Simulation summary

When an O vacancy in the near-interface region of SiO2 on polar-face 4H-SiC (3.1 Å into the amorphous SiO2 from interface 1, the Si face, (0001), of 4H-SiC against SiO2, total charge 0, reaction: Si-Si + NH3 → Si-NH2 + H-Si) is calculated with r2SCAN+rVV10 (remark: one path at one site in one model; the bonds that change differ from those named; an end point may not be fully relaxed; the reactants have a lower arrangement; not checked against measurements), the energy of the initial state with respect to the neutral site plus free NH3 is 0.38 eV.